Computed values

According to DFT-PBE, ordered Ga₀.₅Al₀.₅P (P4̄m2, no. 115) has an E_f of -0.52 eV/atom.